First-principles data

Task: estimate the ωB97M-V/SMD//B3LYP-D4 result for the first transition state in the aqueous cleavage of the Si-H bond of SiH2(GeH3)-H (a cluster model of SiGe) by OH⁻ with N(CH3)4⁺ (3 further explicit waters, etchant at 1 mol/L, its parts already together, associative path; at this point: Si-O forms).
Answer: Si-H Wiberg bond order (bond to the leaving group) 0.94, IAO net charge q(Si) of the central atom 0.47 e, net atomic charge of the leaving H from IAO population analysis -0.15 e and Wiberg bond index of the forming Si–O bond 0.14

Task: estimate the ωB97M-V/SMD//B3LYP-D4 result for the first transition state in the aqueous cleavage of the Si-H bond of Si(SiH3)3-H (a cluster model of silicon) by F⁻ (1 further explicit water, etchant at 1 mol/L, associative path; at this point: Si-F forms).
Answer: Si-H Wiberg bond order (bond to the leaving group) 0.93, IAO net charge q(Si) of the central atom 0.23 e, net atomic charge of the leaving H from IAO population analysis -0.13 e and Wiberg bond index of the forming Si–F bond 0.16

Q: What does ωB97M-V/SMD//B3LYP-D4 give for the transition state in the aqueous cleavage of the Si-H bond of Si(SiH3)3-H (a cluster model of silicon) by HF (1 further explicit water, etchant at 1 mol/L, direct path with no adduct; at this point: Si-F forms, Si-H breaks and 2 H transfers)?
A: The Si-H Wiberg bond order (bond to the leaving group) is 0.58, the IAO net charge q(Si) of the central atom is 0.48 e, the net atomic charge of the leaving H from IAO population analysis is -0.26 e and the Wiberg bond index of the forming Si–F bond is 0.42.

Task: estimate the ωB97M-V/SMD//B3LYP-D4 result for the intermediate in the aqueous cleavage of the Si-H bond of Si-H on the dimer of a nine-atom cage cut from Si(100) and capped with H (a cluster model of silicon) by OH⁻ with N(CH3)4⁺ (3 further explicit waters, etchant at 1 mol/L, its parts already together, associative path; at this point: adduct).
Answer: Si-H Wiberg bond order (bond to the leaving group) 0.88, IAO net charge q(Si) of the central atom 0.43 e, net atomic charge of the leaving H from IAO population analysis -0.15 e and Wiberg bond index (WBI) for the new Si-O bond 0.40

Task: estimate the ωB97M-V/SMD//B3LYP-D4 result for the first transition state in the aqueous cleavage of the Si-H bond of SiH(GeH3)2-H (a cluster model of SiGe) by water (helped by NH3) (3 further explicit waters, etchant at 1 mol/L, associative path; at this point: Si-O forms and H transfer).
Answer: Si-H Wiberg bond order (bond to the leaving group) 0.93, IAO net charge q(Si) of the central atom 0.39 e, net atomic charge of the leaving H from IAO population analysis -0.14 e and Wiberg bond index of the forming Si–O bond 0.19